Crystal; System; Functional; Remark; Result
amorphous InGaZnO4 generated with a cooling rate of 270 K/ps; "Ga atom (bonded to 4 O; 3.63 Å from the defect) at interstitial H (charge +1; as a hydroxyl; nearest metals Zn at 2.4 Å, Zn at 2.5 Å, Ga at 2.6 Å, In at 2.8 Å and Zn at 2.8 Å)"; LAK on r2SCAN geometries; "such values missed their lab check; a learned potential made the glass; includes a lasting rearrangement of the glass; the sign means little, as η is near 1"; ⁷¹Ga NMR quadrupolar coupling parameter C_Q -19.4 MHz
amorphous In-Ga-O with In:Ga = 3:1; Ga atom (bonded to 4 O at 1.83 to 1.86 Å), defect-free, melt-quenched sample 3; r2SCAN with semicore states; "such values missed their lab check; a learned potential made the glass"; ⁷¹Ga NMR quadrupolar coupling parameter C_Q -15.4 MHz
amorphous Ga-Zn oxide (Ga:Zn = 1:1); "Ga atom (bonded to 4 O and 1 H; to 4 O without the defect; 1.73 Å from the defect) at an O vacancy holding two H (charge 0; as two H on metals; the missing O was bonded to 2 Ga and 1 Zn; nearest metals Ga at 1.8 Å, Zn at 1.9 Å, Ga at 2.2 Å, Zn at 3.2 Å and Ga at 3.2 Å)"; HSE06 on r2SCAN geometries; "such values missed their lab check; a learned potential made the glass"; ⁷¹Ga NMR quadrupolar coupling parameter C_Q 10.3 MHz
In-Ga-Zn oxide (amorphous, 1:3:6 metal atomic ratio); "Ga atom (bonded to 4 O; 3.15 Å from the defect) at an O vacancy holding one H (charge +1; as H on metal; the missing O was bonded to 1 In and 2 Zn; nearest metals Zn at 1.9 Å, In at 2.1 Å, Zn at 2.4 Å, Zn at 3.0 Å and Zn at 3.0 Å)"; r²SCAN; "such values missed their lab check; a learned potential made the glass"; "⁷¹Ga NMR quadrupolar coupling parameter C_Q 10.7 MHz; electric-field-gradient (EFG) asymmetry η 0.38"
amorphous In-Ga oxide (In:Ga = 1:1); "Ga atom (bonded to 4 O; 2.54 Å from the defect) at an O vacancy holding one H (charge -1; as H on metal; the missing O was bonded to 1 In and 2 Ga; nearest metals In at 1.5 Å, Ga at 1.7 Å, Ga at 2.7 Å, Ga at 3.5 Å and In at 3.7 Å)"; HSE06 on r2SCAN geometries; "such values missed their lab check; a learned potential made the glass; metals trap two of the electrons, and in HSE06 such forms are almost never as stable as charge +1"; ⁷¹Ga NMR quadrupolar coupling parameter C_Q 23.0 MHz
amorphous In-Ga-Zn oxide (In:Ga:Zn = 2:2:1); "Ga atom (bonded to 5 O; 3.43 Å from the defect) at interstitial H (charge -1; as H on metal; nearest metals Zn at 1.6 Å, In at 2.3 Å, In at 2.6 Å, Ga at 3.4 Å and In at 3.6 Å)"; r²SCAN; "such values missed their lab check; a learned potential made the glass; usually not the lowest form at this charge"; "⁷¹Ga NMR quadrupolar coupling parameter C_Q 19.7 MHz; electric-field-gradient (EFG) asymmetry η 0.65"
In-Ga-Zn oxide (amorphous, 1:1:2 metal atomic ratio); "Ga atom (neighbours O at 1.83, 1.84 and 1.92 Å; H at 1.60 Å; nearest metal Ga at 2.97 Å; 1.6 Å from the defect) at an O vacancy holding one H (charge +1; as H on metal; the missing O was bonded to 1 In, 1 Ga and 1 Zn; nearest metals Ga at 1.6 Å, In at 2.1 Å, Zn at 2.4 Å, Zn at 3.2 Å and Zn at 3.3 Å)"; r²SCAN; "such values missed their lab check; a learned potential made the glass"; "⁷¹Ga NMR quadrupolar coupling parameter C_Q 18.2 MHz; electric-field-gradient (EFG) asymmetry η 0.58"
amorphous In-Ga-Zn oxide (In:Ga:Zn = 1:3:2); Ga atom (bonded to 5 O at 1.86 to 2.21 Å), defect-free, quenched sample 3; r²SCAN; "such values missed their lab check; a learned potential made the glass"; "⁷¹Ga NMR quadrupolar coupling parameter C_Q 13.7 MHz; electric-field-gradient (EFG) asymmetry η 0.86"
In-Ga-Zn oxide (amorphous, 3:1:1 metal atomic ratio); "Ga atom (bonded to 4 O; 3.78 Å from the defect) at interstitial H (charge -1; as H on metal; nearest metals In at 1.8 Å, Zn at 1.9 Å, Ga at 2.7 Å, In at 2.9 Å and In at 3.3 Å)"; r²SCAN; "such values missed their lab check; a learned potential made the glass; usually not the lowest form at this charge"; "⁷¹Ga NMR quadrupolar coupling parameter C_Q -13.1 MHz; electric-field-gradient (EFG) asymmetry η 0.85"
In-Ga-Zn oxide (amorphous, 2:1:2 metal atomic ratio); "Ga atom (neighbours O at 1.81, 1.84 and 1.84 Å; H at 1.65 Å; nearest metal Zn at 3.12 Å; 1.65 Å from the defect) at an O vacancy holding one H (charge -1; as H on metal; the missing O was bonded to 1 In, 1 Ga and 1 Zn; nearest metals Ga at 1.8 Å, Zn at 2.0 Å, In at 2.5 Å, Zn at 3.0 Å and Zn at 3.3 Å)"; LAK on r2SCAN geometries; "such values missed their lab check; a learned potential made the glass; it may ionize in a larger cell; metals trap two of the electrons, and in HSE06 such forms are almost never as stable as charge +1; includes a lasting rearrangement of the glass"; "⁷¹Ga NMR quadrupolar coupling parameter C_Q 11.8 MHz; electric-field-gradient (EFG) asymmetry η 0.18"
amorphous Ga-Zn-O with Ga:Zn = 1:5; "Ga atom (bonded to 4 O; 3.31 Å from the defect) at an O vacancy (charge 0; the missing O was bonded to 4 Zn; nearest metals Zn at 1.4 Å, Zn at 1.9 Å, Zn at 1.9 Å, Ga at 3.3 Å and Zn at 3.5 Å)"; HSE06 on r2SCAN geometries; "such values missed their lab check; a learned potential made the glass; the sign means little, as η is near 1"; ⁷¹Ga NMR quadrupolar coupling parameter C_Q -17.7 MHz
amorphous In-Ga-O with In:Ga = 1:5; Ga atom (bonded to 5 O at 1.81 to 2.30 Å), defect-free, melt-quenched sample 1; r2SCAN with semicore states; "such values missed their lab check; a learned potential made the glass"; ⁷¹Ga NMR quadrupolar coupling parameter C_Q -29.3 MHz
glassy Ga2O3; "Ga atom (bonded to 4 O; 3.28 Å from the defect) at interstitial H (charge +1; as a hydroxyl; nearest metals Ga at 2.4 Å, Ga at 2.5 Å, Ga at 2.8 Å, Ga at 3.3 Å and Ga at 3.3 Å)"; HSE06 on r2SCAN geometries; "such values missed their lab check; a learned potential made the glass; includes a lasting rearrangement of the glass; the sign means little, as η is near 1"; ⁷¹Ga NMR quadrupolar coupling parameter C_Q 29.1 MHz
In-Ga-Zn oxide (amorphous, 1:4:1 metal atomic ratio); "Ga atom (bonded to 6 O; 3.43 Å from the defect) at interstitial H (charge -1; as a hydroxyl; nearest metals Ga at 2.4 Å, In at 2.4 Å, Ga at 2.6 Å, Ga at 2.7 Å and Ga at 3.3 Å)"; r²SCAN; "such values missed their lab check; a learned potential made the glass; metals trap two of the electrons, and in HSE06 such forms are almost never as stable as charge +1; includes a lasting rearrangement of the glass"; "⁷¹Ga NMR quadrupolar coupling parameter C_Q 14.1 MHz; electric-field-gradient (EFG) asymmetry η 0.59"
amorphous Ga-Zn-O with Ga:Zn = 5:1; "Ga atom (bonded to 4 O; to 5 O without the defect; 2.54 Å from the defect) at an O vacancy (charge +2; the missing O was bonded to 3 Ga and 1 Zn; nearest metals Ga at 1.9 Å, Zn at 2.4 Å, Ga at 2.4 Å, Ga at 2.5 Å and Ga at 3.2 Å)"; HSE06 on r2SCAN geometries; "such values missed their lab check; a learned potential made the glass"; ⁷¹Ga NMR quadrupolar coupling parameter C_Q 24.5 MHz
In-Ga-Zn oxide (amorphous, 2:1:1 metal atomic ratio); "Ga atom (bonded to 4 O; 3.93 Å from the defect) at interstitial H (charge -1; as H on metal; nearest metals Zn at 1.7 Å, In at 2.0 Å, Ga at 2.7 Å, In at 3.2 Å and In at 3.3 Å)"; r²SCAN; "such values missed their lab check; a learned potential made the glass; usually not the lowest form at this charge"; "⁷¹Ga NMR quadrupolar coupling parameter C_Q -19.5 MHz; electric-field-gradient (EFG) asymmetry η 0.42"
amorphous In-Ga-O with In:Ga = 1:2; Ga atom (bonded to 4 O at 1.80 to 1.87 Å), defect-free, melt-quenched sample 2; r2SCAN with semicore states; "such values missed their lab check; a learned potential made the glass"; ⁷¹Ga NMR quadrupolar coupling parameter C_Q -13.9 MHz
In-Ga-Zn oxide (amorphous, 4:2:3 metal atomic ratio); "Ga atom (bonded to 4 O; 3.75 Å from the defect) at an O vacancy holding one H (charge +1; as H on metal; the missing O was bonded to 2 In and 1 Ga; nearest metals Ga at 1.7 Å, In at 2.2 Å, In at 2.3 Å, Zn at 2.7 Å and Zn at 3.5 Å)"; LAK on r2SCAN geometries; "such values missed their lab check; a learned potential made the glass"; ⁷¹Ga NMR quadrupolar coupling parameter C_Q 16.1 MHz
amorphous Ga-Zn-O with Ga:Zn = 2:1; "Ga atom (bonded to 5 O; to 4 O without the defect; 3.04 Å from the defect) at interstitial H (charge -1; as a hydroxyl; nearest metals Ga at 2.5 Å, Ga at 2.5 Å, Zn at 2.9 Å, Ga at 3.0 Å and Ga at 3.2 Å)"; LAK on r2SCAN geometries; "such values missed their lab check; a learned potential made the glass; metals trap two of the electrons, and in HSE06 such forms are almost never as stable as charge +1; includes a lasting rearrangement of the glass; the sign means little, as η is near 1"; ⁷¹Ga NMR quadrupolar coupling parameter C_Q -24.4 MHz
In-Ga-Zn oxide (amorphous, 1:1:4 metal atomic ratio); "Ga atom (neighbours O at 1.80, 1.82, 1.85 and 1.94 Å; nearest metal Zn at 2.67 Å; 3.08 Å from the defect) at an O vacancy (charge +2; the missing O was bonded to 2 Ga and 1 Zn; nearest metals Zn at 2.6 Å, Ga at 3.0 Å, Zn at 3.1 Å, Ga at 3.1 Å and In at 3.1 Å)"; HSE06 on r2SCAN geometries; "such values missed their lab check; a learned potential made the glass; includes a lasting rearrangement of the glass"; "⁷¹Ga NMR quadrupolar coupling parameter C_Q 23.0 MHz; electric-field-gradient (EFG) asymmetry η 0.65"
In-Ga-Zn oxide (amorphous, 2:3:1 metal atomic ratio); "Ga atom (bonded to 6 O; 3.79 Å from the defect) at an O vacancy holding one H (charge -1; as H on metal; the missing O was bonded to 2 In and 1 Ga; nearest metals Ga at 1.8 Å, In at 2.2 Å, In at 2.2 Å, Ga at 3.4 Å and In at 3.5 Å)"; r²SCAN; "such values missed their lab check; a learned potential made the glass; it may ionize in a larger cell; metals trap two of the electrons, and in HSE06 such forms are almost never as stable as charge +1; includes a lasting rearrangement of the glass"; "⁷¹Ga NMR quadrupolar coupling parameter C_Q 9.0 MHz; electric-field-gradient (EFG) asymmetry η 0.87"